First-principles data

HSE06 on r²SCAN geometries run on amorphous InGaZnO4 of low density (5.24 g/cm³), O atom (bonded to 1 Ga and 2 Zn; 3.01 Å from the defect) at an O vacancy holding one H (charge -1; as H on metal; the missing O was bonded to 2 Ga and 1 Zn; nearest metals Ga at 1.8 Å, Ga at 1.9 Å, Zn at 2.4 Å, Zn at 3.1 Å and Zn at 3.3 Å) (remark: such values missed their lab check; a learned potential made the glass; metals trap two of the electrons, and in HSE06 such forms are almost never as stable as charge +1) finished: electric quadrupole coupling constant C_Q of the O-17 nucleus = 2.74 MHz
r2SCAN run on amorphous In-Ga-Zn-O (In:Ga:Zn = 4:2:3), O atom (bonded to 2 In and 2 Ga; 3.67 Å from the defect) at interstitial H (charge -1; as a hydroxyl; nearest metals Zn at 2.3 Å, Zn at 2.5 Å, Zn at 2.7 Å, In at 2.7 Å and In at 2.8 Å) (remark: such values missed their lab check; a learned potential made the glass; it may ionize in a larger cell; metals trap two of the electrons, and in HSE06 such forms are almost never as stable as charge +1; the sign means little, as η is near 1) finished: electric quadrupole coupling constant C_Q of the O-17 nucleus = 2.48 MHz, asymmetry parameter η of the electric field gradient tensor = 0.92